baddeleyite-type HfO$_2$, substitutional F impurity at the O site, global-minimum configuration found for each charge state by HSEsol (remark: the supercell may bias an open shell's anisotropy; not checked against measurements) → dE_f/dε for biaxial strain in the (001) plane, tension positive, q = 0 -20 meV/%, ∂E$_{form}$/∂ε for [100] uniaxial loading with free lateral relaxation, tensile strain positive, charge 0 -36 meV/%
alpha-quartz SiO$_2$ [P3$_2$21], As–vacancy defect pair (As$_{\mathrm{Si}}$–V$_{\mathrm{O}}$), global-minimum configuration found for each charge state by r2SCAN (remark: the supercell may bias an open shell's anisotropy; not checked against measurements) → dE_f/dε for biaxial strain in the (001) plane, tension positive, q = 0 10 meV/%, strain sensitivity of the defect formation energy under [100] uniaxial tensile stress, signed minimum over orientations (q = 0) -1 meV/%, strain derivative of the defect formation energy for uniaxial stress along [100] (tensile strain positive), charge state 0, maximum over defect orientations 9 meV/%
m-ZrO$_2$, F–vacancy defect pair (F$_{\mathrm{O}}$–V$_{\mathrm{O}}$), global-minimum configuration found for each charge state by HSE06 (remark: the supercell may bias an open shell's anisotropy; not checked against measurements) → dE_f/dε for biaxial strain in the (001) plane, tension positive, q = 0 -32 meV/%, ∂E$_{form}$/∂ε for [100] uniaxial loading with free lateral relaxation, tensile strain positive, charge 0 -5 meV/%
InGaZnO4 [P2/m], F on O's site next to N on O's site, with its cations ordered, in its lowest form at each charge by DD-r²SCAN (remark: the supercell may bias an open shell's anisotropy; not checked against measurements) → dΔE_f/dε for (001) in-plane biaxial strain (positive in tension), q = +1, ε$_F$ = 0 at the VBM 40 meV/%, strain sensitivity of the charged-state formation energy at the VBM, q = +1, uniaxial tensile stress along [100], signed per unit tensile strain 6 meV/%
monoclinic ordered Hf$_{0.5}$Zr$_{0.5}$O$_2$ [Pc], substitutional Ge impurity at the Hf site, atomically ordered alloy, global-minimum geometry for each charge state q by DD-r²SCAN (remark: the supercell may bias an open shell's anisotropy; not checked against measurements) → dΔE_f/dε for (001) in-plane biaxial strain (positive in tension), q = +1, ε$_F$ = 0 at the VBM 9 meV/%, strain sensitivity of the charged-state formation energy at the VBM, q = +1, uniaxial tensile stress along [100], signed per unit tensile strain -48 meV/%
α-Al$_2$O$_3$, substitutional Ru impurity at the Al site, global-minimum configuration found for each charge state by DD-r²SCAN (remark: the supercell may bias an open shell's anisotropy; not checked against measurements) → dE_f/dε for biaxial strain in the (001) plane, tension positive, q = 0 -177 meV/%, ∂E$_{form}$/∂ε for [100] uniaxial loading with free lateral relaxation, tensile strain positive, charge 0 -63 meV/%
rocksalt MgO, Li–vacancy defect pair (Li$_{\mathrm{Mg}}$–V$_{\mathrm{Mg}}$), global-minimum configuration found for each charge state by DD-r²SCAN (remark: the pair may not be bound; the supercell may bias an open shell's anisotropy; not checked against measurements) → lowest (most negative or least positive) strain derivative of the formation energy among defect orientations, (001) biaxial tension, charge state -2, Fermi level at the valence band maximum -91 meV/%, (dE_f/dε_∥)_max over orientations, (001) biaxial strain, tension positive, q = -2, E$_F$ = E$_{VBM}$ -66 meV/%, rate of change of the formation energy with uniaxial-stress tensile strain along [110], q = -2, Fermi energy at the valence band edge, lowest value over orientations -47 meV/%, maximum strain derivative of the defect formation energy over orientations, uniaxial tension along [110], charge state -2, Fermi level at the VBM -17 meV/%
orthorhombic Si$_2$N$_2$O [Cmc2$_1$], oxygen divacancy (V$_{\mathrm{O}}$–V$_{\mathrm{O}}$), global-minimum configuration found for each charge state by DD-r²SCAN (remark: the supercell may bias an open shell's anisotropy; not checked against measurements) → dΔE_f/dε for (001) in-plane biaxial strain (positive in tension), q = -1, ε$_F$ = 0 at the VBM 415 meV/%, strain sensitivity of the charged-state formation energy at the VBM, q = -1, uniaxial tensile stress along [100], signed per unit tensile strain 305 meV/%
β-Si3N4 [P63/m], vacancy of Si, in its lowest form at each charge by r2SCAN (remark: the supercell may bias an open shell's anisotropy; not checked against measurements) → dΔE_f/dε for (001) in-plane biaxial strain (positive in tension), q = -1, ε$_F$ = 0 at the VBM 74 meV/%, rate of change of the formation energy with uniaxial-stress tensile strain along [100], q = -1, Fermi energy at the valence band edge, lowest value over orientations -55 meV/%, maximum strain derivative of the defect formation energy over orientations, uniaxial tension along [100], charge state -1, Fermi level at the VBM 104 meV/%
rutile GeO2 [P42/mnm], N on O's site, in its lowest form at each charge by r2SCAN (remark: the supercell may bias an open shell's anisotropy; not checked against measurements) → dE_f/dε for biaxial strain in the (001) plane, tension positive, q = 0 -34 meV/%, ∂E$_{form}$/∂ε for [100] uniaxial loading with free lateral relaxation, tensile strain positive, charge 0 -9 meV/%
hexagonal La2O3 [P-3m1], vacancy of La next to interstitial H, in its lowest form at each charge by HSE06 (remark: the pair may not be bound; not checked against measurements) → dΔE_f/dε for (001) in-plane biaxial strain (positive in tension), q = -4, ε$_F$ = 0 at the VBM -287 meV/%, rate of change of the formation energy with uniaxial-stress tensile strain along [100], q = -4, Fermi energy at the valence band edge, lowest value over orientations -53 meV/%, maximum strain derivative of the defect formation energy over orientations, uniaxial tension along [100], charge state -4, Fermi level at the VBM -41 meV/%
cuprite Cu$_2$O, H–H defect pair (H$_{\mathrm{i}}$–H$_{\mathrm{i}}$), global-minimum configuration found for each charge state by DD-r²SCAN (remark: the supercell may bias an open shell's anisotropy; not checked against measurements) → lowest (most negative or least positive) strain derivative of the formation energy among defect orientations, (001) biaxial tension, charge state +1, Fermi level at the valence band maximum -44 meV/%, (dE_f/dε_∥)_max over orientations, (001) biaxial strain, tension positive, q = +1, E$_F$ = E$_{VBM}$ 9 meV/%, rate of change of the formation energy with uniaxial-stress tensile strain along [110], q = +1, Fermi energy at the valence band edge, lowest value over orientations -19 meV/%, maximum strain derivative of the defect formation energy over orientations, uniaxial tension along [110], charge state +1, Fermi level at the VBM 7 meV/%
cubic Y$_2$O$_3$ [Ia-3], substitutional Zr impurity at the Y site, global-minimum configuration found for each charge state by DD-r²SCAN (remark: the supercell may bias an open shell's anisotropy; not checked against measurements) → dE_f/dε for biaxial strain in the (001) plane, tension positive, q = 0 46 meV/%, strain sensitivity of the defect formation energy under [110] uniaxial tensile stress, signed minimum over orientations (q = 0) 5 meV/%, strain derivative of the defect formation energy for uniaxial stress along [110] (tensile strain positive), charge state 0, maximum over defect orientations 32 meV/%
bixbyite In2O3 [Ia-3], N on O's site next to N on O's site, in its lowest form at each charge by r2SCAN (remark: the supercell may bias an open shell's anisotropy; not checked against measurements) → lowest (most negative or least positive) strain derivative of the formation energy among defect orientations, (001) biaxial tension, charge state +2, Fermi level at the valence band maximum -143 meV/%, (dE_f/dε_∥)_max over orientations, (001) biaxial strain, tension positive, q = +2, E$_F$ = E$_{VBM}$ 22 meV/%, rate of change of the formation energy with uniaxial-stress tensile strain along [110], q = +2, Fermi energy at the valence band edge, lowest value over orientations -49 meV/%, maximum strain derivative of the defect formation energy over orientations, uniaxial tension along [110], charge state +2, Fermi level at the VBM 37 meV/%
beta-Ga$_2$O$_3$, Ge–vacancy defect pair (Ge$_{\mathrm{Ga}}$–V$_{\mathrm{Ga}}$), global-minimum configuration found for each charge state by r2SCAN (remark: the supercell may bias an open shell's anisotropy; not checked against measurements) → dE_f/dε for biaxial strain in the (001) plane, tension positive, q = 0 231 meV/%, ∂E$_{form}$/∂ε for [100] uniaxial loading with free lateral relaxation, tensile strain positive, charge 0 4 meV/%
rutile SnO2 [P42/mnm], Ga on Sn's site, in its lowest form at each charge by DD-r²SCAN (remark: the supercell may bias an open shell's anisotropy; not checked against measurements) → dE_f/dε for biaxial strain in the (001) plane, tension positive, q = 0 29 meV/%, ∂E$_{form}$/∂ε for [100] uniaxial loading with free lateral relaxation, tensile strain positive, charge 0 6 meV/%
ZrSiO4 [I41/amd], vacancy of Si, in its lowest form at each charge by DD-r²SCAN (remark: a doubtful state; the supercell may bias an open shell's anisotropy; not checked against measurements) → dΔE_f/dε for (001) in-plane biaxial strain (positive in tension), q = -1, ε$_F$ = 0 at the VBM -113 meV/%, rate of change of the formation energy with uniaxial-stress tensile strain along [100], q = -1, Fermi energy at the valence band edge, lowest value over orientations -62 meV/%, maximum strain derivative of the defect formation energy over orientations, uniaxial tension along [100], charge state -1, Fermi level at the VBM -45 meV/%
cubic CaF$_2$, O–H defect pair (O$_{\mathrm{F}}$–H$_{\mathrm{i}}$), global-minimum configuration found for each charge state by r2SCAN (remark: the supercell may bias an open shell's anisotropy; not checked against measurements) → lowest (most negative or least positive) strain derivative of the formation energy among defect orientations, (001) biaxial tension, charge state +1, Fermi level at the valence band maximum -97 meV/%, (dE_f/dε_∥)_max over orientations, (001) biaxial strain, tension positive, q = +1, E$_F$ = E$_{VBM}$ -11 meV/%, rate of change of the formation energy with uniaxial-stress tensile strain along [110], q = +1, Fermi energy at the valence band edge, lowest value over orientations -53 meV/%, maximum strain derivative of the defect formation energy over orientations, uniaxial tension along [110], charge state +1, Fermi level at the VBM 18 meV/%